Calculated properties

Within HISS + transition-state theory with r2SCAN prefactors, oxygen vacancy in low-density amorphous InGaZnO4 (5.24 g/cm³) (168-atom sample no. 8) (remark: a learned potential made the glass; not checked against measurements) is found to have an Ea(D) of the defect (q = +2, 100–400 °C) of 1.83 eV and a common logarithm of the pre-exponential diffusion constant D₀ in cm² s⁻¹, charge state +2, 100 to 400 °C of -1.1.
O-vacancy defect in an a-In-Ga-O film composition of In:Ga = 3:1 (atomic) (180-atom sample no. 5) was studied in HSE06 (relaxed in HSE06) + transition-state theory with r2SCAN prefactors (remark: a learned potential made the glass; not checked against measurements; corrected for the glass's own relaxation), where its Ea(D) of the defect (q = +2, 100–400 °C) equals 1.55 eV and its common logarithm of the pre-exponential diffusion constant D₀ in cm² s⁻¹, charge state +2, 100 to 400 °C equals -0.9.